Calculated properties

rVV10 predicts that YbMg2Sb2 (P-3m1, #164) (remark: 4f levels left out) has a calculated direct gap Eg,dir of 1.351 eV.
r2SCAN+D4 predicts that SiSSe (C2/m, #12) (at 4 GPa) has a calculated direct gap Eg,dir of 2.802 eV.